PET-OMAD-S+D3(BJ) (machine-learned potential) run on Sc3In2Al3N8 (space group Cm), Cm order with 67% unlike pairs finished: lowest zone-center optical phonon frequency (negative if imaginary) = 11.93 cm^-1
Tersoff (force field) run on GeSi3 (space group P3m1), biaxially strained by -1% in the (10-10) plane finished: lowest zone-center optical phonon frequency (negative if imaginary) = 141.5 cm^-1
DFT (LDA) run on H2CdO2 (space group P-3m1) finished: lowest zone-center optical phonon frequency (negative if imaginary) = 264.5 cm^-1
DFT-PBE run on Li2MgSn (space group Fm-3m) finished: lowest zone-center optical phonon frequency (negative if imaginary) = 136.0 cm^-1
DFT-PBEsol run on Zn2HfSnO6 (space group R3) finished: lowest zone-center optical phonon frequency (negative if imaginary) = 82.21 cm^-1
GFN1-xTB (tight binding) run on Sn2GeSi5 (space group Cm) finished: lowest zone-center optical phonon frequency (negative if imaginary) = 20.99 cm^-1
PET-MAD-S 1.6 (machine-learned potential) run on Cd2SeTe (space group R-3m), in the unit cell of Sn2SeTe finished: lowest zone-center optical phonon frequency (negative if imaginary) = -68.48 cm^-1
PET-OMat-S (machine-learned potential) run on TiVO4 (space group Pnc2) finished: lowest zone-center optical phonon frequency (negative if imaginary) = -412.9 cm^-1
DFT-PBE run on In6SbAs2P3 (space group P31m), +2% biaxial (0001) strain at constant perpendicular cell length finished: lowest zone-center optical phonon frequency (negative if imaginary) = 44.52 cm^-1
MACE-MPA-0 (machine-learned potential) run on D022 NbAl3 (space group I4/mmm), biaxially strained by +2.25% in the (001) plane finished: lowest zone-center optical phonon frequency (negative if imaginary) = 175.8 cm^-1
PET-OMat-S (machine-learned potential) run on Fe4Co3Pt (space group P4/mmm) finished: lowest zone-center optical phonon frequency (negative if imaginary) = 79.09 cm^-1
PET-OMat-S+D3(BJ) (machine-learned potential) run on WMoSe3Te (space group P3m1), uniaxial strain ε = -2.25% along [1-100] finished: lowest zone-center optical phonon frequency (negative if imaginary) = 23.80 cm^-1
PET-OMat-S+D3(BJ) (machine-learned potential) run on ZrS2, nanosheet, in-plane εxx = εyy = +3% finished: lowest zone-center optical phonon frequency (negative if imaginary) = 126.9 cm^-1
DFT-PBEsol run on In2Ga3As5 (space group R3m), in the unit cell of In2Ga3P5 finished: lowest zone-center optical phonon frequency (negative if imaginary) = 18.46 cm^-1
DFT-PBEsol run on Li2InSn (space group Fm-3m), at 4 GPa finished: lowest zone-center optical phonon frequency (negative if imaginary) = 97.83 cm^-1
SevenNet-l3i5 (machine-learned potential) run on Zn3Ru2 (space group P4_132) finished: lowest zone-center optical phonon frequency (negative if imaginary) = 40.80 cm^-1